Simulation summary

orthorhombic GaVO4 (gallium vanadate) (#65); PET-OMAD-S (machine-learned potential); lowest zone-center optical phonon frequency (negative if imaginary) -353.1 cm^-1